ordered PdSi0.25Ge0.75 (space group P21/m, #11)
functional: PET-OMat-S (machine-learned potential)
shear modulus (Hill average): 44.36 GPa
Young's modulus (Hill average): 119.2 GPa
Poisson's ratio (Hill average): 0.343

Bi2Sb2SeSTe4 (space group Cm, #8)
functional: MACE-MPA-0 (machine-learned potential)
shear modulus (Hill average): 10.08 GPa
Young's modulus (Hill average): 24.62 GPa
highest zone-centre vibration of the computed cell: 188.2 cm⁻¹
energy of mixing from BiSbSeTe2 and BiSbSTe2 in the Cm structure: 2.311 meV/atom
Poisson's ratio (Hill average): 0.222
longitudinal speed of sound in a polycrystal: 2.106 km/s

Pd2PtNi12 (space group C2/m, #12)
functional: MACE-MPA-0 (machine-learned potential)
shear modulus (Hill average): 88.10 GPa
Young's modulus (Hill average): 231.4 GPa
highest zone-centre vibration of the computed cell: 268.5 cm⁻¹
energy of mixing from PdNi4 and PtNi4 in the R-3m structure: -1.703 meV/atom
Poisson's ratio (Hill average): 0.313
longitudinal speed of sound in a polycrystal: 5.628 km/s

AlIn2GaTe3Se (space group Immm, #71)
functional: SevenNet-l3i5 (machine-learned potential)
shear modulus (Hill average): 18.85 GPa
Young's modulus (Hill average): 48.45 GPa
highest zone-centre vibration of the computed cell: 235.1 cm⁻¹
Poisson's ratio (Hill average): 0.285
longitudinal speed of sound in a polycrystal: 3.269 km/s
transverse speed of sound in a polycrystal: 1.792 km/s